IrSi (Pnma), vacancy-mediated Si self-diffusion jump, jump vector (-0.5, 0, 0.37) in fractional coordinates, jump length 3.62 Å
functional: GGA-PBEsol
remark: not checked against measurements; the crystal distorts easily, so it may depend on the cell; may depend on the cell's size
migration barrier: 2.41 eV

amorphous Si3N4 with 4.3 NH2 and 4.3 NH per nm², F atom (bonded to Hf; accepting an H bond from N; F-Hf 1.95 Å) of intact adsorbed HfF4, coverage 0.86 per nm²
functional: r2SCAN ΔSCF on r2SCAN+rVV10 geometries
remark: its lab check passed, but had no case like this; one small patch, and a learned potential made the glass; the surface is metastable, as it has a lower form
F 1s core-level binding energy (CLBE, from the surface's pre-adsorption vacuum level, aligned to one measured peak): 689.03 eV

gas-phase reaction SbH2F → SbH + HF
functional: r2SCAN-D4//PBE0-D3(BJ)
remark: not checked against measurements; the products need a change of spin
Δ‡H at 298 K (one step): 216.1 kJ/mol

elementary step CHCCHCHCCH* + * → CHCCHCHC* + CH* on W(110)
functional: harmonic transition-state theory on rev-vdW-DF2
remark: this method missed its lab check on barriers
log10 of the forward rate coefficient in s⁻¹ at 200 °C: 3.0
log10 of the forward rate coefficient in s⁻¹ at 300 °C: 4.8
log10 of the forward rate coefficient in s⁻¹ at 400 °C: 6.1
log10 of the reverse rate constant in s⁻¹ at 300 °C, per site at unit coverages: 3.4
log10 of the reactive sticking coefficient at 300 °C: 0.0